Computed values

Compound, Functional, Remark, Result
Zr diffusion in fcc Cu along the Σ3 (112) symmetric tilt grain boundary with tilt axis [11̄0], DFT-r2SCAN, this method missed its lab check, "relative energy of substitutional Zr, referenced to the most stable Zr state there 0.00 eV; energy of the Zr–vacancy pair on the Cu lattice sites above the Zr ground-state configuration there 0.33 eV; ΔE_int for Zr (interstitial or interstitialcy, relative to the most stable Zr state there) 1.01 eV"
grain boundary diffusion of Zr in bcc Mo along the Σ3(112)[11̄0] symmetric tilt boundary, RPBE, the same calculation in r2SCAN missed its lab check, "relative energy of substitutional Zr, referenced to the most stable Zr state there 0.00 eV; energy of the Zr–vacancy pair on the Mo lattice sites above the Zr ground-state configuration there 2.02 eV"